DFT results

* Q³ α-cristobalite SiO2(101) surface (4.9 SiOH nm⁻²), band of the O-H stretch of weakly hydrogen-bonded OH bonded to Si (the higher in wavenumber of 2 such; 2 modes per cell) at the reacting site before the step O-SiMe3* + ZrCl4 → O-ZrCl3* + SiMe3Cl (earlier: SiMe3(NMe2) binds at O-H and loses NMe2 as HNMe2), lateral cell size 1.6 nm²: rev-vdW-DF2 (remark: such values missed their lab check in r2SCAN+rVV10) harmonic band position averaged over modes with intensities as weights 3608 1/cm